crystal & space group & system & theory & remark & result \\
\hline
PCl$_3$/H(1 ML, fcc)/Ru(0001) & - & associative (non-dissociative) adsorption at 0.99 nm⁻² & r2SCAN+rVV10 & - & net QTAIM charge of the adsorbate 0.08 e; work function shift upon adsorption -0.23 eV \\
gaseous NbS⁻ & - & anion of: niobium monosulfide & ωB97M-V//ωB97X-D3(BJ) & a ground state's spin is unsure; spin-contaminated & ground-state multiplicity 3 \\
LuAl$_3$ & Pm$\bar{3}$m, no. 221 & Cl interstitial defect ($\mathrm{Cl_{i}}$) & PBEsol + defect scattering theory & not checked against measurements; a host atom left its site as it relaxed & residual resistivity per atomic percent in the dilute limit 31.2 μΩ cm per at.% \\
polar orthorhombic (space group No. 29) HfO$_2$ co-substituted with Y (12.5% of cation sites) and Si (6.25% of cation sites) plus compensating O-site vacancies (3.12% of O sites) & - & zero external stress, one Hf$_{26}$Y$_4$Si$_2$O$_{62}$ SQS supercell, one domain, index 1 for the long axis and 3 for the polar axis, pointing along P relative to fluorite & r2SCAN+rVV10 & not checked against measurements; the polar phase is strongly distorted & elastic tensor component C$_{11}$ 251 GPa; elastic tensor component C$_{22}$ 353 GPa; elastic tensor component C$_{33}$ 339 GPa; elastic tensor component C$_{23}$ 105 GPa; elastic tensor component C$_{13}$ 74 GPa; elastic tensor component C$_{12}$ 91 GPa \\
Ta(110) with one Ta atom 4.6 Å below the surface replaced by Sn & - & - & rev-vdW-DF2 & - & h_Sn above the clean-surface top atomic plane -4.56 Å; Sn offset from the lattice site 0.02 Å; nearest Sn–Ta separation 2.94 Å; Bader charge on Sn -0.68 e; maximum host-atom displacement Δr$_{max}$ 0.12 Å \\
Si(111) with one H bonded to every outermost Si atom & - & etch step (*Si)SiF3 + HF(g) + H2O(g) → *SiH + H2O(g) + SiF4(g) (HF breaking the last Si-Si back bond, with H2O as the proton's relay; once the site has reacted with 2 HF), 1.15 nm^2 surface supercell & r2SCAN+rVV10 & not checked against measurements; a better way to the gas may need less; the product probably lies well above its usual form & co-desorption energy of the two gaseous products 0.60 eV \\
gas-phase reaction CH3CH2OH + Si(OCH3)(OSiH3)3 → CH3OH + Si(OSiH3)3(OCH2CH3) & - & second reactant: a molecular model of a methoxy group; surface modeled: silica & transition-state theory with Eckart tunneling on PW6B95-D3(BJ)//ωB97X-D3(BJ) & not checked against measurements & log10 rate constant (cm3 molecule-1 s-1, 100 °C, high-P limit) -27.3; log10 rate constant (cm3 molecule-1 s-1, 200 °C, high-P limit) -25.1; log10 rate constant (cm3 molecule-1 s-1, 300 °C, high-P limit) -23.7; log10 rate constant (cm3 molecule-1 s-1, 400 °C, high-P limit) -22.6 \\
the gas-phase dissociative ionization e⁻ + IrO → Ir⁺ + O + 2 e⁻ & - & - & B2GP-PLYP-D3(BJ)//ωB97X-D3(BJ) & not checked against measurements; a ground state's spin is unsure & 0 K thermochemical limit for the reaction 13.61 eV \\
MoO$_2$Cl$_2$···N$_2$H$_4$ reactant complex on the gas-phase addition pathway to MoO(NH$_2$NH)(OH)Cl$_2$ & - & singlet state & ωB97M-V//ωB97X-D3(BJ) & not checked against measurements & enthalpy minus the summed enthalpies of the isolated reactants, all at 298 K -81.9 kJ/mol \\
metal-ferroelectric-metal stack of (001)-oriented P4mm PbTiO$_3$ and Pt(001) electrodes at zero bias & - & 17 cation planes thick, ending in TiO2, fcc Pt strained to fit the film, abrupt single-domain model, with Sn in place of all the outermost cations at its top interface, polarized toward the top interface & RPBE on r2SCAN+rVV10 geometries & not checked against measurements; carriers spilled into the film in r2SCAN+rVV10, so barriers and fields reflect a pinned band edge, not the interface & top-interface n-type SBH change from its stoichiometric value 2.02 eV \\
amorphous In-Ga-Zn-O (In:Ga:Zn = 1:1:2) & - & O atom (neighbours Zn at 1.90 Å (which has 3 O), Zn at 1.98 Å (4 O), Zn at 2.00 Å (4 O), In at 2.24 Å (6 O); 2.55 Å from the defect) at an O vacancy (charge +2; the missing O was bonded to 2 In and 2 Zn; nearest metals Zn at 2.1 Å, In at 2.1 Å, In at 2.5 Å, Zn at 2.7 Å and Zn at 3.3 Å) & LAK ΔSCF on r2SCAN geometries & not checked against measurements; a learned potential made the glass; without the cell's charged background, about 0.2 eV higher per unit of positive charge & O 1s binding energy relative to the average for oxygen in the defect-free film 0.31 eV \\
aqueous cleavage of the Si-O bond of Si(OH)3-OCH3 (a cluster model of deposited SiO2) by F⁻ & - & explicit solvation by 3 further H2O, 1 mol dm⁻³ etchant, by an associative mechanism & LC-ωPBE-D3(BJ)/SMD//B3LYP-D4 & this method missed its lab check; the change with temperature is unreliable & log10 of the reaction rate per bond in 1/s from the Eyring equation at 80 °C with 1 M etchant -0.6 \\